{"compound": "ScInAlN3", "space_group": "P3m1, no. 156", "system": "(11-20)-oriented surface, 7.8 Å thick", "method": "PET-MAD-S 1.6 (machine-learned potential)", "surface energy [J/m²]": 2.4}